First-principles data

TASK on r²SCAN geometries run on Ge-substituted cubic BN (F-43m) ([Ge] = 5.3×10²¹ cm⁻³, 6.25% of N sites), neutral dopant in a -43m configuration, repeated periodically, cell clamped at the dopant-free r2SCAN lattice, SO coupling ignored (remark: not checked against measurements; another form is close in energy, and other methods may prefer it; its carriers are neither clearly free nor bound; the valence band edge is ill-defined) finished: calculated average energy of the spin-majority Ge p gap state, referenced to the valence-band maximum = 1.59 eV, calculated bottom of the Ge p in-gap level in the majority-spin channel, referenced to the valence band maximum = 1.15 eV, calculated E_top of the majority-spin Ge p gap level − E_VBM = 2.11 eV, electron filling of the majority-spin germanium p level in the bandgap = 99 %, Ge-projected weight of the majority-spin Ge p level within the bandgap = 35 %